DFT results

Task: estimate the ωB97M-V/SMD//B3LYP-D4 with 12 explicit outer waters result for [MoO2F2(OH)(H2O)]⁻(aq) (octahedrally coordinated, singlet spin state).
Answer: total IAO charge on the outer water molecules -0.14 e

Q: What does ωB97M-V/SMD//B3LYP-D4 with 12 explicit outer waters give for [WOF5]⁻(aq) (octahedrally coordinated, singlet spin state)?
A: The total IAO charge on the outer water molecules is -0.14 e.

Task: estimate the ωB97M-V/SMD//B3LYP-D4 with 12 explicit outer waters result for the water-solvated [Zn(C3H5NO2S)(H2O)2] complex (trigonal bipyramidal, singlet, ligand bound by 1 amine N, 1 carboxyl O and 1 thiol S; ligand, in any protonation state: L-cysteinate).
Answer: total IAO charge on the outer water molecules -0.08 e

Q: What does ωB97M-V/SMD//B3LYP-D4 with 12 explicit outer waters give for [Mn(H3SiO4)(H2O)5]⁺ dissolved in water (octahedral, sextet, ligand bound by 1 O, protonated at O ×3; ligand, in any protonation state: silicate)?
A: The total IAO charge on the outer water molecules is 0.30 e.

Task: estimate the ωB97M-V/SMD//B3LYP-D4 with 12 explicit outer waters result for the water-solvated [WF5(H2O)] complex (octahedral, S = 1/2) (remark: a species often fell apart among outer waters).
Answer: total IAO charge on the outer water molecules 0.28 e

Task: estimate the ωB97M-V/SMD//B3LYP-D4 with 12 explicit outer waters result for aqueous [Sn(C2O4)(OH)2(H2O)2] (octahedral, singlet, ligand bound by 2 carboxyl O; ligand, in any protonation state: oxalate).
Answer: total IAO charge on the outer water molecules 0.14 e

Q: What does ωB97M-V/SMD//B3LYP-D4 with 12 explicit outer waters give for [In(C2H3N3)(H2O)5]³⁺ in aqueous solution (octahedral, singlet, ligand bound by 1 ring N, protonated at ring N; ligand, in any protonation state: 1,2,3-triazole)?
A: The total IAO charge on the outer water molecules is 0.88 e.

Q: What does ωB97M-V/SMD//B3LYP-D4 with 12 explicit outer waters give for the [Ru(C2H8N2)(H2O)4]²⁺ complex in water (octahedral, singlet, ligand bound by 2 amine N; ligand, in any protonation state: ethylenediamine)?
A: The total IAO charge on the outer water molecules is 0.40 e.

Q: What does ωB97M-V/SMD//B3LYP-D4 with 12 explicit outer waters give for [Zn(C5H8NO2)(H2O)4]⁺ dissolved in water (octahedral, singlet, ligand bound by 1 amine N and 1 carboxyl O; ligand, in any protonation state: L-prolinate)?
A: The total IAO charge on the outer water molecules is 0.26 e.

Q: What does ωB97M-V/SMD//B3LYP-D4 with 12 explicit outer waters give for aqueous [Ge(C3H4O3)(OH)2(H2O)] (trigonal bipyramidal, singlet, ligand bound by 1 alcohol O and 1 carboxyl O; ligand, in any protonation state: L-lactate)?
A: The total IAO charge on the outer water molecules is 0.17 e.

Task: estimate the ωB97M-V/SMD//B3LYP-D4 with 12 explicit outer waters result for the water-solvated [MoO2(C2H4NO2)(OH)(H2O)] complex (octahedral, singlet, ligand bound by 1 O on N and 1 carbonyl O, protonated at amide N; ligand, in any protonation state: acetohydroxamate).
Answer: total IAO charge on the outer water molecules 0.12 e

Task: estimate the ωB97M-V/SMD//B3LYP-D4 with 12 explicit outer waters result for [Te(C3H2O4)(OH)5]⁻(aq) (octahedral, singlet, ligand bound by 1 carboxyl O; ligand, in any protonation state: malonate).
Answer: total IAO charge on the outer water molecules -0.15 e

Task: estimate the ωB97M-V/SMD//B3LYP-D4 with 12 explicit outer waters result for [LaF6(H2O)]3− in water (capped trigonal prismatic, singlet).
Answer: total IAO charge on the outer water molecules -0.71 e

Q: What does ωB97M-V/SMD//B3LYP-D4 with 12 explicit outer waters give for aqueous [In(C10H8N2)(H2O)4]³⁺ (octahedral, singlet, ligand bound by 2 ring N; ligand, in any protonation state: 2,2′-bipyridine)?
A: The total IAO charge on the outer water molecules is 0.73 e.

Task: estimate the ωB97M-V/SMD//B3LYP-D4 with 12 explicit outer waters result for [MoO2F(OH)3]3− in water (octahedral, S = 1/2).
Answer: total IAO charge on the outer water molecules -0.98 e

Q: What does ωB97M-V/SMD//B3LYP-D4 with 12 explicit outer waters give for [Sn(C6H5O7)(H2O)]⁻(aq) (seesaw, singlet, ligand bound by 1 alcohol O and 2 carboxyl O, protonated at carboxyl O; ligand, in any protonation state: citrate)?
A: The total IAO charge on the outer water molecules is -0.33 e.

Q: What does ωB97M-V/SMD//B3LYP-D4 with 12 explicit outer waters give for [Mo(NH2OH)(H2O)5]³⁺ in aqueous solution (octahedral, quartet, ligand bound by 1 O on N, protonated at amine N; ligand, in any protonation state: hydroxylamine)?
A: The total IAO charge on the outer water molecules is 0.87 e.

Q: What does ωB97M-V/SMD//B3LYP-D4 with 12 explicit outer waters give for [WO2(C6H6O7)(OH)]⁻(aq) (octahedral, singlet, ligand bound by 1 alcohol O and 2 carboxyl O, protonated at carboxyl O ×2; ligand, in any protonation state: citrate)?
A: The total IAO charge on the outer water molecules is -0.10 e.

Q: What does ωB97M-V/SMD//B3LYP-D4 with 12 explicit outer waters give for [In(C7H6N2)(H2O)5]³⁺ in aqueous solution (octahedral, singlet, ligand bound by 1 ring N, protonated at ring N; ligand, in any protonation state: benzimidazole)?
A: The total IAO charge on the outer water molecules is 0.76 e.

Q: What does ωB97M-V/SMD//B3LYP-D4 with 12 explicit outer waters give for [ZnCl2(OH)(H2O)]⁻(aq) (T-4 geometry, singlet spin state)?
A: The total IAO charge on the outer water molecules is -0.22 e.

Task: estimate the ωB97M-V/SMD//B3LYP-D4 with 12 explicit outer waters result for [La(HO2)2(H2O)5]⁺ dissolved in water (tricapped trigonal prismatic, singlet, ligand bound by 2 O and 2 OH, protonated at coordinated O ×2; ligand, in any protonation state: peroxide).
Answer: total IAO charge on the outer water molecules 0.24 e

Q: What does ωB97M-V/SMD//B3LYP-D4 with 12 explicit outer waters give for the [Mn(C2H3N3)(H2O)5]²⁺ complex in water (octahedral, sextet, ligand bound by 1 ring N, protonated at ring N; ligand, in any protonation state: 1,2,4-triazole)?
A: The total IAO charge on the outer water molecules is 0.52 e.

Q: What does ωB97M-V/SMD//B3LYP-D4 with 12 explicit outer waters give for the water-solvated [PbCl2(H2O)] complex (trigonal pyramidal, spin multiplicity 1)?
A: The total IAO charge on the outer water molecules is -0.02 e.

Task: estimate the ωB97M-V/SMD//B3LYP-D4 with 12 explicit outer waters result for the [Fe(H3SiO4)(H2O)5]²⁺ complex in water (octahedral, sextet, ligand bound by 1 O, protonated at O ×3; ligand, in any protonation state: silicate).
Answer: total IAO charge on the outer water molecules 0.79 e